{"formula": "La3Mg4Si4", "sg": "Immm", "xc": "r2SCAN meta-GGA", "mean atomic volume [Å^3/atom]": 22.8}
{"formula": "La4Zn3O9", "sg": "Pnma", "xc": "r2SCAN meta-GGA", "mean atomic volume [Å^3/atom]": 13.9}
{"formula": "ZnGaAsS", "sg": "R3m", "xc": "HSE06+D3", "mean atomic volume [Å^3/atom]": 20.7}
{"formula": "Mg2TeO5", "sg": "C2/c", "xc": "r²SCAN+rVV10", "mean atomic volume [Å^3/atom]": 11.0}